Q: What does HSE03 give for a neutral missing sulfur atom (VS) (next to 3 Cr) in hexagonal CrNbS<sub>4</sub> (space group P-6m2, no. 187) (24 atoms/cell)?
A: The net spin moment of the cell is 13.79 μB and the largest spin moment on one atom is 2.590 μB.

Q: What does PBEsol+U give for a neutral missing magnesium atom (VMg) in monoclinic MgZnSi<sub>2</sub>N<sub>4</sub> (space group Pc, no. 7) (32 atoms/cell)?
A: The net spin moment of the cell is 2 μB and the largest spin moment on one atom is 0.283 μB.

Q: What does r2SCAN+rVV10 give for a carbon dopant on a nitrogen site (CN) (next to 3 Ge) in rhombohedral Hf<sub>3</sub>Ge<sub>3</sub>N<sub>8</sub> (space group R3, no. 146) (1 of 16 replaced)?
A: The net spin moment of the cell is 1 μB and the largest spin moment on one atom is 0.436 μB.

Task: estimate the PBE result for a neutral missing aluminum atom (VAl) in rhombohedral AlIn<sub>3</sub>O<sub>6</sub> (space group R3, no. 146) (40 atoms/cell).
Answer: net spin moment of the cell 3 μB and largest spin moment on one atom 0.314 μB

Q: What does PBE+U give for a niobium dopant on a titanium site (NbTi) in monoclinic TiSi<sub>2</sub>O<sub>6</sub> (space group C2, no. 5) (1 of 4 replaced)?
A: The net spin moment of the cell is 1 μB and the largest spin moment on one atom is 0.680 μB.

Task: estimate the r2SCAN result for an indium dopant on a silicon site (InSi) in orthorhombic MnSiN<sub>2</sub> (space group Pna2<sub>1</sub>, no. 33) (1 of 8 replaced) (remark: doubtful).
Answer: net spin moment of the cell 0.286 μB and largest spin moment on one atom 3.785 μB

Q: What does PBE+D3(BJ) give for a neutral selenium-on-iodine antisite (SeI) in monoclinic SbSeI (space group P2<sub>1</sub>/c, no. 14) (36 atoms/cell) (remark: doubtful: the moment doesn't fit the electron count, so bands are partly filled on this k-mesh)?
A: The net spin moment of the cell is 0.507 μB and the largest spin moment on one atom is 0.132 μB.

Q: What does PBEsol give for a tin dopant on an antimony site (SnSb) in orthorhombic Na<sub>3</sub>Sb (space group Cmcm, no. 63) (-1.2% biaxial strain in the (11-20) plane, 1/8 doping)?
A: The net spin moment of the cell is 1 μB and the largest spin moment on one atom is 0.237 μB.

Q: What does MS2 give for a neutral F interstitial in LiIO3 (space group P63) (30-atom cell)?
A: The net spin moment of the cell is 1 μB and the largest spin moment on one atom is 0.095 μB.

Q: What does PW91 give for an antimony dopant on a tellurium site (SbTe) (site 3 of 3) in trigonal Mo<sub>2</sub>STe<sub>3</sub> (space group P3m1, no. 156) (8.33% Sb doping) (remark: doubtful: the moment doesn't fit the electron count, so bands are partly filled on this k-mesh)?
A: The net spin moment of the cell is 0.510 μB and the largest spin moment on one atom is 0.059 μB.

Q: What does PBEsol give for a boron dopant on a silicon site (BSi) (site 2 of 2) in tetragonal YSi<sub>2</sub>NbO<sub>8</sub> (space group I-4, no. 82) (1 of 4 replaced)?
A: The net spin moment of the cell is 1 μB and the largest spin moment on one atom is 0.219 μB.

Task: estimate the SCAN result for a tantalum dopant on a hafnium site (TaHf) in rhombohedral HfSiC<sub>2</sub> (space group R3m, no. 160) (1 of 7 replaced).
Answer: net spin moment of the cell 1 μB and largest spin moment on one atom 0.114 μB

Task: estimate the r2SCAN result for a lead dopant on a gallium site (PbGa) in chalcopyrite AgGaTe<sub>2</sub> (1 of 8 replaced) (remark: doubtful).
Answer: net spin moment of the cell 0.500 μB and largest spin moment on one atom 0.047 μB

Q: What does LDA give for P substituting for O (next to 1 W) in MoWO6 (space group P4mm) (under +1.5% of biaxial strain in the (001) plane, 4.17% P) (remark: doubtful: the moment doesn't fit the electron count, so bands are partly filled on this k-mesh)?
A: The net spin moment of the cell is 2.041 μB and the largest spin moment on one atom is 0.550 μB.

Q: What does PBE give for Al substituting for Sn in inverse spinel Mg2SnO4 (space group Imma) (1 in 4)?
A: The net spin moment of the cell is 1 μB and the largest spin moment on one atom is 0.201 μB.

Q: What does PBE give for a neutral missing bismuth atom (VBi) in a sheet of BiSbTe<sub>3</sub> (20 atoms/cell) (remark: doubtful: the moment doesn't fit the electron count, so bands are partly filled on this k-mesh)?
A: The net spin moment of the cell is 0.772 μB and the largest spin moment on one atom is 0.055 μB.

Task: estimate the PBEsol result for a carbon dopant on a nitrogen site (CN) (site 3 of 6) in trigonal GaAlN<sub>2</sub> (space group P3m1, no. 156) (1 of 24 replaced) (remark: doubtful: the moment doesn't fit the electron count, so bands are partly filled on this k-mesh).
Answer: net spin moment of the cell 0.750 μB and largest spin moment on one atom 0.253 μB

Task: estimate the PBEsol result for the neutral hydrogen interstitial (H<sub>i</sub>) in C-type Y<sub>2</sub>O<sub>3</sub> (40 atoms/cell).
Answer: net spin moment of the cell 1 μB and largest spin moment on one atom 0.142 μB

Task: estimate the PBE result for a neutral O vacancy in SrHfMoO6 (space group F-43m) (36-atom cell) (remark: doubtful: the moment doesn't fit the electron count, so bands are partly filled on this k-mesh).
Answer: net spin moment of the cell 1.11 μB and largest spin moment on one atom 0.564 μB

Task: estimate the PBEsol result for a neutral S-on-Sn antisite in Pb3SnS4 (space group P4/mmm) (32-atom cell) (remark: doubtful: the moment doesn't fit the electron count, so bands are partly filled on this k-mesh).
Answer: net spin moment of the cell 1.761 μB and largest spin moment on one atom 1.250 μB

Q: What does LDA give for Bi substituting for Mn in K2MnTe2 (space group C2/c) (1 in 6)?
A: The net spin moment of the cell is 26 μB and the largest spin moment on one atom is 4.642 μB.

Q: What does r2SCAN give for an aluminum dopant on a silicon site (AlSi) (site 2 of 5) in monoclinic Si<sub>5</sub>GeN<sub>8</sub> (space group Cc, no. 9) (1 of 10 replaced) (remark: doubtful)?
A: The net spin moment of the cell is 0.500 μB and the largest spin moment on one atom is 0.180 μB.

Q: What does PBE give for a neutral missing indium atom (VIn) in orthorhombic InGaAlP<sub>3</sub> (space group Imm2, no. 44) (30 atoms/cell)?
A: The net spin moment of the cell is 1.069 μB and the largest spin moment on one atom is 0.098 μB.

Q: What does r2SCAN give for N substituting for O (site 6 of 6) in K3TaNb2O9 (space group Cm) (11.1% N)?
A: The net spin moment of the cell is 1 μB.

Q: What does r2SCAN+D3(BJ)-ATM give for Hg substituting for Al in AlAsN2O (space group Cc) (1 in 6)?
A: The net spin moment of the cell is 1 μB and the largest spin moment on one atom is 0.299 μB.

Q: What does LAK give for a manganese dopant on an iron site (MnFe) in orthorhombic FeTeSe (space group Pmn2<sub>1</sub>, no. 31) (12.5% Mn doping) (remark: doubtful: the moment doesn't fit the electron count, so bands are partly filled on this k-mesh)?
A: The net spin moment of the cell is 15.74 μB and the largest spin moment on one atom is 3.241 μB.

Task: estimate the r2SCAN result for a zinc dopant on a nickel site (ZnNi) (next to 12 Ni) in cubic CuNi<sub>7</sub> (space group Fm-3m, no. 225) (1 of 28 replaced) (remark: doubtful).
Answer: net spin moment of the cell 17.86 μB

Q: What does PBE give for a neutral O vacancy (next to 2 Sc) in Ba2ScTaO6 (space group P4/mmm) (30-atom cell) (remark: doubtful: the moment doesn't fit the electron count, so bands are partly filled on this k-mesh)?
A: The net spin moment of the cell is 1.042 μB and the largest spin moment on one atom is 0.081 μB.

Q: What does PBE give for a lead dopant on a gallium site (PbGa) in trigonal Ga<sub>3</sub>ScAl<sub>2</sub>N<sub>6</sub> (space group P31m, no. 157) (11.1% Pb doping)?
A: The net spin moment of the cell is 0.924 μB and the largest spin moment on one atom is 0.135 μB.

Q: What does PBE+D3(BJ) give for a neutral missing nitrogen atom (VN) in willemite-II Si<sub>3</sub>N<sub>4</sub> (space group I-43d, no. 220) (28 atoms/cell)?
A: The net spin moment of the cell is 1 μB and the largest spin moment on one atom is 0.100 μB.

Q: What does PBEsol+D3 give for a germanium dopant on an arsenic site (GeAs) in orthorhombic CaMgAsI (space group Pmm2, no. 25) (1 of 8 replaced)?
A: The net spin moment of the cell is 1 μB and the largest spin moment on one atom is 0.513 μB.

Task: estimate the r2SCAN result for a neutral missing calcium atom (VCa) in rhombohedral CsCaH<sub>3</sub> (space group R-3m, no. 166) (-1% biaxial strain in the (111) plane of the ordered structure, 45-atom supercell).
Answer: net spin moment of the cell 2 μB and largest spin moment on one atom 0.233 μB